First-principles data

Task: estimate the CCSD(T)//PBE0-D3(BJ) result for the gas-phase reaction Al(SiCl3)Cl2 → AlCl2 + SiCl3 (remark: not checked against measurements).
Answer: bond dissociation enthalpy at 298 K 293.9 kJ mol⁻¹

Q: What does ωB97M-V//r2SCAN+rVV10 give for the reaction O-Co(C5H5)* + H2O + H2O → O-Co(OH)* + CpH + H2O (co-reactant's ligand exchange; following O-H* + CoCp2 → O-Co(C5H5)* + CpH; the grafted Co is bonded to one O and one OH of the surface) on OH-terminated α-cristobalite SiO₂(101), 4.9 single SiOH/nm² (1.63 nm² supercell) (remark: r2SCAN+rVV10 missed its lab check on barriers; a spin crossing wasn't calculated; the reference surface isn't in its lowest form; the reference surface relaxed to a lower form)?
A: The Ea from the adsorbed state is 2.03 eV, the apparent activation energy (TS relative to the separated reactants) is 0.56 eV, the reverse activation barrier measured from the adsorbed final state is 0.75 eV and the overall activation energy, largest rise from any state to a later one, with desorption included is 2.03 eV.

Task: estimate the r2SCAN-D4//ωB97X-D3(BJ) result for gaseous B(NH3) (name: ammineboron) (remark: not checked against measurements).
Answer: VDE (anion optimizes to a loose complex of fragments) 1.71 eV

Q: What does rev-vdW-DF2 give for an adlayer of Me-amd on Co/Si-terminated CoSi(100) (1.56 nm² cell, Me-amd: N,N'-dimethylacetamidinate) (remark: a forced packing, past saturation)?
A: The work function at a coverage of 5.1 per nm² is 2.21 eV and the average net Bader charge on each adsorbate at 5.1 nm^-2 is -0.72 e.